| Compound | Space group | Case | Theory | Remark | Result |
|---|---|---|---|---|---|
| AuInP2 | P-4m2 | in the unit cell of InGaP2 | PW91 | - | DOS near EF (about ±0.2 eV) 0.466 states/eV per atom; Fermi velocity averaged over the Fermi surface 6.493 10⁵ m/s |
| NaLiMo2O4 | C2/m | -0.8% biaxial strain in the (100) plane | PBEsol | doubtful | DOS near EF (about ±0.2 eV) 0.110 states/eV per atom |
| NbVO4 | Cmmm | under biaxial strain of -0.5% in the (100) plane | PBEsol | - | DOS near EF (about ±0.2 eV) 0.545 states/eV per atom; near-EF spin polarization 83.59 %; largest on-site spin moment 1.771 Bohr magnetons |
| Se | C2/m | - | PBE+D3(BJ) | doubtful | DOS near EF (about ±0.2 eV) 0.177 states/eV per atom |